Calculated properties

Q: What does hybrid DFT (HSE06) give for ilmenite-type ZnTiO3 (space group R-3)?
A: The wavenumber of the most intense infrared band (HSE06) is 287 1/cm, the IR intensity of the strongest mode (HSE06) is 1836 km/mol per formula unit, the total IR intensity per unit volume (HSE06) is 116.02 km/mol per Å³, the HSE06-calculated ratio of the strongest infrared line's strength to the summed strength of all lines is 31 % and the frequency of the highest optical mode at Γ calculated with the HSE06 hybrid functional, neglecting LO–TO splitting is 719 1/cm.

Q: What does hybrid DFT (HSE06) give for monticellite (CaMgSiO4)?
A: The wavenumber of the most intense infrared band (HSE06) is 880 1/cm, the IR intensity of the strongest mode (HSE06) is 705 km/mol per formula unit, the total IR intensity per unit volume (HSE06) is 49.59 km/mol per Å³, the HSE06-calculated ratio of the strongest infrared line's strength to the summed strength of all lines is 17 % and the frequency of the highest optical mode at Γ calculated with the HSE06 hybrid functional, neglecting LO–TO splitting is 971 1/cm.

Q: What does hybrid DFT (HSE06) give for Al3 Li1 Na1 Sb1 Te4 (space group P1) (remark: with a line 89% as strong at 281 cm⁻¹)?
A: The wavenumber of the most intense infrared band (HSE06) is 309 1/cm.

Q: What does hybrid DFT (HSE06) give for F4 Hg1 Mg3 O2 (space group C2/m)?
A: The wavenumber of the most intense infrared band (HSE06) is 682 1/cm, the IR intensity of the strongest mode (HSE06) is 767 km/mol per formula unit, the total IR intensity per unit volume (HSE06) is 21.97 km/mol per Å³, the HSE06-calculated ratio of the strongest infrared line's strength to the summed strength of all lines is 24 % and the frequency of the highest optical mode at Γ calculated with the HSE06 hybrid functional, neglecting LO–TO splitting is 709 1/cm.